Mg2ScCu3 (P4/mmm)
functional: LDA
remark: doubtful: it includes the strain energy of another functional's geometry
ΔEf: -0.1 eV atom⁻¹

ZrNbS3Te (P3m1)
functional: LDA
ΔEf: -1.2 eV atom⁻¹

sodium orthotantalate (Na3TaO4) (C2/m)
functional: BLYP
ΔEf: -2.4 eV atom⁻¹

CsO3RbSn2 (C2)
functional: r2SCAN
ΔEf: -1.6 eV atom⁻¹